Compound & System & Functional & Remark & Result \\
\hline
NiSi2/Si(001) Schottky junction, with interfacial La & - & r2SCAN with HSE06 band edges & this method failed its lab check & Schottky barrier to the conduction band -0.06 eV; Schottky barrier to the valence band 1.18 eV \\
PtSeS on WSi2N4 & - & r2SCAN+rVV10 with HSE06 band edges & this method failed a lab check: barrier for holes & valence-band offset (WSi2N4 minus PtSeS) 1.018 eV \\
In on the shared Ge/Si sublattice at the interface of Ti5Si3(0001) with Si0.5Ge0.5(111) & impurity sheet density 1.88×10¹⁴ cm⁻² & HSE06 & another sort of site lies lower; the contact is strongly strained; an idealized interface; the same calculation in r2SCAN failed its lab check & energy to transfer the dopant from the Si0.5Ge0.5 interior to the interface -1.55 eV; energy to transfer the dopant from the Ti5Si3 interior to the interface -1.82 eV; partition energy in Ti5Si3 relative to Si0.5Ge0.5 0.27 eV \\
orthorhombic LaYO3(100) on fcc Ni(110) & - & r2SCAN+rVV10 & an idealized interface; this method failed its lab check & relaxed-ion inverse interface capacitance 0.3 m²/F; relaxed-ion interfacial contribution to the equivalent oxide thickness 0.1 Å \\
LaH2/AlGaN2(000-1) Schottky junction & - & r2SCAN with HSE06 band edges & this method failed its lab check & Schottky barrier to the conduction band 1.55 eV; Schottky barrier to the valence band 2.63 eV \\
tetragonal Ni3P(110) on tetragonal ZnF2(110) & - & r2SCAN+rVV10 & this method failed a lab check: work of separation & ideal work of separation (W_sep) 0.62 J/m2 \\
C2/m TaAs2(100) on P-3m1 SnSe2(0001) & - & r2SCAN+rVV10 with HSE06 band edges & this method failed a lab check: a barrier's change between two metals on one substrate & Schottky barrier to the conduction band 0.13 eV; Schottky barrier to the valence band 1.14 eV \\
cubic GaSb(111)B on hexagonal CdSe(0001)A & - & r2SCAN+rVV10 & - & ideal work of separation (W_sep) 1.19 J/m2; shortest distance across the interface 2.51 Å; interfacial dipole shift 0.34 eV \\